{"compound": "Co (cobalt)", "space_group": "P6_3/mmc", "system": "under hydrostatic tension", "method": "DFT-PBEsol", "remark": "past the first instability in PBEsol", "total magnetic moment of the 2-atom cell at 20% mean linear strain [μ_B]": 3.84}
{"compound": "Ni (nickel)", "space_group": "Fm-3m", "system": "pure shear stress on the (111) plane in the [1-10] direction", "method": "DFT-PBEsol", "net magnetic moment of the 1-atom cell under a shear strain of 0% [μ_B]": 0.62, "net magnetic moment of the 1-atom cell under a shear strain of 1.4% [μ_B]": 0.62, "net magnetic moment of the 1-atom cell under a shear strain of 3.5% [μ_B]": 0.62, "net magnetic moment of the 1-atom cell under a shear strain of 7% [μ_B]": 0.62, "net magnetic moment of the 1-atom cell under a shear strain of 10.5% [μ_B]": 0.62, "net magnetic moment of the 1-atom cell under a shear strain of 12.2% [μ_B]": 0.61}